Computed values

[PBE] tetragonal ClIRb (space group I4/mmm, no. 139): formation energy = -1.29 eV per atom